Computed values

Formula; Symmetry; Functional; Mean net atomic charge of Mn from Bader analysis [e]; Mean net atomic charge of Sn from Bader analysis [e]; Mean net atomic charge of O from Bader analysis [e]
MnSnO3; R-3c, #167; r2SCAN+U; 1.51; 2.60; -1.37